Calculated properties

Compound  Symmetry  Theory  Optical absorption per unit volume of a small spherical particle in water between 400 and 700 nm [μm²/μm³]  Optical absorption per unit volume of a small spherical particle in water between 700 and 1350 nm [μm²/μm³]
GaNiMn2 martensite  I-4m2  r²SCAN  11  4.3